{"compound": "Cu2TiS3", "space_group": "Cc, No. 9", "system": "at the lattice parameters of Cu2SnS3", "method": "PBEsol+DMFT", "calculated energy band gap [eV]": 0.49}
{"compound": "LiHf2N3", "space_group": "P-3m1", "method": "HSE", "atomic volume [Å3/atom]": 11.4}